| Compound | Symmetry | Case | Method | Volume strain εV [%] |
|---|---|---|---|---|
| ZnGeN₂ | P6̄m2, #187 | at 8 GPa | PBE+D3(BJ) | -8.526 |
| HgRuP2 | R3m | at 3 GPa | r2SCAN | -2.832 |
| Au₂Bi₂PNCl₂ | R3m, #160 | at 4.5 GPa | rVV10 | -8.419 |
| HfNbGe₂O₈ | P4̄m2, #115 | at 4.5 GPa | PBE | -3.052 |
| ruthenium cobalt iridium silicide Ru₂CoIrSi₈ | R3m, #160 | at 12 GPa | PBEsol | -5.515 |
| ordered LiCl₀.₇₅Br₀.₂₅ | R3̄m, #166 | at 2 GPa | PBE | -5.673 |
| SrSc2SnO6 | R32 | at 8 GPa | PBE | -5.989 |
| ordered Sn₀.₅Si₀.₅Pb₂ | P3m1, #156 | at 1.5 GPa | PBE | -4.423 |
| SnSi3O8 | R3m | at 5 GPa | LDA | -3.637 |
| Sr2HfSnO6 | P4/mmm | at 2 GPa | PBEsol | -1.159 |
| ordered Sr₀.₅Ca₀.₅O | R3̄m, #166 | at 6 GPa | PBE | -5.513 |
| MoReS4 | P-6m2 | at 8 GPa | PBE+D3(BJ) | -9.688 |
| Hf2TiO6 | P-3m1 | at 20 GPa | PBEsol | -6.412 |
| tungsten rhenium oxide WReO₆ | P4/mmm, #123 | at 10 GPa | PBE | -3.807 |
| zirconium molybdenum nitride ZrMo₃N₄ | P3̄m1, #164 | at 9 GPa | r2SCAN | -2.598 |
| Cu₆Ir₃Pt intermetallic | P6̄m2, #187 | at 4 GPa | PBEsol | -1.675 |